{"formula": "SnTlCl3", "sg": "R3c, rhombohedral", "case": "gallium incorporated on the tin sublattice (Ga_Sn), site fraction 1/6", "xc": "optPBE-vdW", "remark": "doubtful: the moment doesn't fit the electron count, so bands are partly filled on this k-mesh", "net μ_spin per cell [Bohr magnetons]": 0.556, "largest single-site spin moment (m_max) [Bohr magnetons]": 0.184}
{"formula": "Ga3In5Te8", "sg": "I4/mmm, tetragonal", "case": "neutral indium on the tellurium site (In_Te) (next to 1 Ga and 5 In), 32 atoms/cell", "xc": "OFR2", "N(E) within ~0.4 eV of EF [states/eV per atom]": 0.408}